First-principles data

the dissociation of adsorbed MoOCl4 into adsorbed MoOCl3 and Cl on NH-precovered Mo(110) (5.3 NH per nm²) (in-plane cell area 1.12 nm²) was studied in r²SCAN+rVV10//rev-vdW-DF2 (remark: the same calculation in rev-vdW-DF2 missed its lab check on clean surfaces' barriers; the layer rearranges into a higher form than its reference, and a lower one may exist; a pose with a barely broken bond is lower; an adsorbed state may be short-lived; it may split as it lands; no saddle, as the path falls straight to the products; the top lies below the separated reactants or products), where its maximum energy along the proposed reaction path, relative to the adsorbed reactant equals -0.01 eV.